Calculated properties

At the PBE0-D3(BJ)//ωB97X-D3(BJ) level, the gas-phase ion-pair formation e⁻ + Cu(acac)(thf) → Cu(acac)⁻ + THF⁺ + e⁻ (acac: acetylacetonato, thf: tetrahydrofuran) (remark: not checked against measurements) shows a thermochemical threshold energy at 0 K of 9.50 eV.